Calculated properties

Si: silicon with 1 C, 2 O and 1 H added, and 1 Si removed, structure 6a1e96 was studied in r²SCAN, where its E_rel (start = 0) equals -1.77 eV.
Within r²SCAN, GaN: GaN with 1 O added, and 1 Ga and 1 N removed, in charge state −1, structure 626a9b is found to have an E_rel (start = 0) of -1.31 eV.
SiO2: α-quartz with 2 N and 1 O added, structure 1d3eb5 was studied in PBEsol, where its E_rel (start = 0) equals -9.54 eV.
Within PBEsol, SiC: 4H-SiC with 4 C and 1 H added, structure fb0d28 is found to have an E_rel (start = 0) of -2.39 eV.
Within PBEsol, HfO2: monoclinic HfO2 with 3 H added, in charge state +1, structure a9db79 is found to have an E_rel (start = 0) of -0.76 eV.
Within PBEsol, Cu: the Cu(111) surface with 2 Cu and 1 Si added, structure d3d9a1 is found to have an E_rel (start = 0) of -0.24 eV.
Within r²SCAN, Ge: germanium with 1 B, 1 C and 1 H added, and 2 Ge removed, structure b6e12f is found to have an E_rel (start = 0) of -0.62 eV.
Al2O3: α-Al2O3 with 1 C, 1 N and 1 H added, and 1 Al removed, in charge state −1, structure 196b3b was studied in r²SCAN, where its E_rel (start = 0) equals -1.32 eV.